Simulation summary

crystal & symmetry & method & remark & mixing energy relative to Cd2HgTe3 and Cd2ZnTe3 in the Pm structure [meV per atom] \\
\hline
Cd4ZnHgTe6 & Pm, no. 6 & HSE06+D3(BJ) & doubtful: it includes the strain energy of another functional's geometry & 1.707 \\